Computed values

DFT (r2SCAN) run on La10MgTi7O30 in P3 finished: VB1–VB2 splitting = 0.02 eV
r2SCAN+rVV10 run on monoclinic sodium lead sulfide Na2Pb3S4 in C2/m finished: VB1–VB2 splitting = 0.29 eV
r2SCAN+rVV10 run on trigonal rubidium silver palladium chloride RbAgPdCl6 in P312 finished: VB1–VB2 splitting = 0.00 eV
DFT (r2SCAN) run on CsCeO(AsO4) in C2/c finished: VB1–VB2 splitting = 0.09 eV
DFT (r2SCAN) run on K2U2O7 in P21/c finished: VB1–VB2 splitting = 0.09 eV
r2SCAN+rVV10 run on C16H13N3S2 in P21 finished: VB1–VB2 splitting = 0.10 eV
DFT (r2SCAN) run on cubic HfNiPb intermetallic in F-43m finished: VB1–VB2 splitting = 0.00 eV
r2SCAN+rVV10 run on trigonal magnesium aluminum telluride Mg2Al2Te5 in P-3m1 finished: VB1–VB2 splitting = 0.00 eV
r2SCAN+rVV10 run on orthorhombic GaNaTeS in I212121 finished: VB1–VB2 splitting = 0.30 eV
DFT (r2SCAN) run on Pr4O4S3 in Amm2 finished: VB1–VB2 splitting = 0.26 eV
DFT (r2SCAN) run on monoclinic ZrSrGe2O7 in C2 finished: VB1–VB2 splitting = 0.16 eV
r2SCAN+rVV10 run on orthorhombic SnSrSeS in Pmm2 finished: VB1–VB2 splitting = 2.15 eV
DFT (r2SCAN) run on KPr(SeO4)2 in P21/c finished: VB1–VB2 splitting = 0.00 eV
DFT (r2SCAN) run on orthorhombic InLiTeS4 in Imma finished: VB1–VB2 splitting = 0.15 eV
r2SCAN+rVV10 run on trigonal InCsGeCl6 in P312 finished: VB1–VB2 splitting = 1.32 eV
DFT (r2SCAN) run on rooseveltite (bismuth arsenate) finished: VB1–VB2 splitting = 0.11 eV
r2SCAN+rVV10 run on BiCuS2 in Pnma finished: VB1–VB2 splitting = 0.00 eV
r2SCAN+rVV10 run on K3LaTb2Se6 in C2/m finished: VB1–VB2 splitting = 0.00 eV
DFT (r2SCAN) run on KAcPtO3 in C2/m finished: VB1–VB2 splitting = 0.34 eV
DFT (r2SCAN) run on LiLuW2O8 in P2/c finished: VB1–VB2 splitting = 0.00 eV
DFT (r2SCAN) run on monoclinic SnMgSi2O6 in C2/c finished: VB1–VB2 splitting = 0.44 eV
r2SCAN+rVV10 run on cubic CsKTlBi intermetallic in F-43m finished: VB1–VB2 splitting = 1.60 eV
DFT (r2SCAN) run on orthorhombic silver aluminum fluoride Ag2AlF5 in Cmcm finished: VB1–VB2 splitting = 0.00 eV
DFT (r2SCAN) run on KIrZnH6 in P312 finished: VB1–VB2 splitting = 0.00 eV